{"formula": "COS adsorbed on Si(100)-(2×1) with one OH and one H per dimer, all OH on the same side of the row", "case": "coverage 0.85 per nm², reacted: its O on 1 Si, its C on 1 Si, inserted into a surface bond, and in the surface 1 Si-Si bond opened", "xc": "HSE06-D3//r2SCAN+rVV10", "remark": "not checked against measurements; other products may be lower", "energy change on reactive adsorption of the gas-phase molecule (negative if exothermic) [eV]": -0.65}
{"formula": "SiH3(NiPr2) adsorbed on the clean β-Ga2O3(010) surface", "case": "coverage 0.73 per nm², reacted: split into SiC6H16N (on Ga and O) and H (on Ga), 1 Si-H bond opened", "xc": "ωB97M-V//r2SCAN+rVV10", "remark": "not checked against measurements; the surface is metastable, as it has a lower form; other products may be lower", "energy change on reactive adsorption of the gas-phase molecule (negative if exothermic) [eV]": -3.67}
{"formula": "SF6 adsorption on the pristine TiN(111) slab with Ti termination", "case": "coverage 1.08 per nm², reacted: split into SF (on Ti) and 5 × F (on Ti), 5 S-F bonds opened", "xc": "r2SCAN+rVV10", "remark": "this method missed its lab check; the slab's magnetism is unchecked; the slab's magnetism is probably much exaggerated; other products may be lower", "energy change on reactive adsorption of the gas-phase molecule (negative if exothermic) [eV]": -20.13}
{"formula": "PCl3 on unpassivated, bare Ru(0001)", "case": "coverage 0.99 per nm², reacted: split into P (on Ru) and 3 × Cl (on Ru), 3 P-Cl bonds opened", "xc": "r2SCAN+rVV10", "remark": "this method missed its lab check; other products may be lower", "energy change on reactive adsorption of the gas-phase molecule (negative if exothermic) [eV]": -7.59}